DFT results

CaYAgTe3 (space group P21/m) by r2SCAN+rVV10 => shear modulus 18.8 GPa, Young's modulus 49.1 GPa, Poisson ratio 0.30, density 5.77 g/cm³, hydrostatic bulk modulus 40.7 GPa, universal anisotropy index 1.3
monoclinic Cs3K2UO6 (space group C2/m) by DFT (r2SCAN) => net spin moment (with spin-orbit coupling) 0.83 μB per formula unit